Simulation summary

Within r2SCAN, neutral Cu_P in CuCaP (P6_3/mmc, no. 194) (24 atoms per supercell) is found to have an average nearest-neighbor outward relaxation at the defect site of 0.100 angstrom and a max. displacement of host atoms of 0.100 angstrom.
A neutral Cd vacancy (site 4 of 5) in Cd5Zn5S2Te8 (P1) (40-atom cell) was studied in PBEsol, where its average nearest-neighbor outward relaxation at the defect site equals -0.272 angstrom and its max. displacement of host atoms equals 0.343 angstrom.
Neutral Vac_In in InCsO2 (P6_3/mmc, no. 194) (32 atoms per supercell) was studied in PBEsol, where its average nearest-neighbor outward relaxation at the defect site equals 0.293 angstrom and its max. displacement of host atoms equals 0.298 angstrom.
Neutral Vac_Te (next to 1 Cd and 3 Mg) in CdMgTe2 (R3m, no. 160) (28 atoms per supercell) was studied in PBEsol, where its average nearest-neighbor outward relaxation at the defect site equals -0.362 angstrom and its max. displacement of host atoms equals 1.177 angstrom.
Within PBEsol, neutral Vac_Ti in TiHfO4 (P2_1, no. 4) (24 atoms per supercell) is found to have an average nearest-neighbor outward relaxation at the defect site of 0.188 angstrom and a max. displacement of host atoms of 0.355 angstrom.
Within r2SCAN, neutral Vac_Zn in Cr2ZnO4 (I4_1/amd, no. 141) (28 atoms per supercell) is found to have an average nearest-neighbor outward relaxation at the defect site of 0.111 angstrom and a max. displacement of host atoms of 0.113 angstrom.
Neutral Vac_O (next to 2 Mg and 2 Zn) in Zn3MgO4 (Pmm2, no. 25) (32 atoms per supercell) was studied in r2SCAN, where its average nearest-neighbor outward relaxation at the defect site equals -0.105 angstrom and its max. displacement of host atoms equals 0.264 angstrom.
Neutral Fe_La in FeRuLa2Si2 (P-4m2, no. 115) (24 atoms per supercell) was studied in PBE, where its average nearest-neighbor outward relaxation at the defect site equals -0.023 angstrom and its max. displacement of host atoms equals 0.138 angstrom.
Neutral As_Al (site 4 of 4) in Al4Ga2PAs5 (Cm, no. 8) (36 atoms per supercell) was studied in PBEsol, where its average nearest-neighbor outward relaxation at the defect site equals 0.128 angstrom and its max. displacement of host atoms equals 0.132 angstrom.
A neutral Sn vacancy (site 2 of 4) in Sn2SiGe3 (P3m1) (36-atom cell) was studied in PBEsol, where its average nearest-neighbor outward relaxation at the defect site equals -0.806 angstrom and its max. displacement of host atoms equals 2.746 angstrom.
A neutral Ir vacancy in WIrO4 (I41md) (24-atom cell) was studied in r2SCAN, where its average nearest-neighbor outward relaxation at the defect site equals 0.116 angstrom and its max. displacement of host atoms equals 0.196 angstrom.
Within r2SCAN, neutral Vac_Mo in MoZrN2 (P-6m2, no. 187) (32 atoms per supercell) is found to have an average nearest-neighbor outward relaxation at the defect site of 0.225 angstrom and a max. displacement of host atoms of 0.389 angstrom.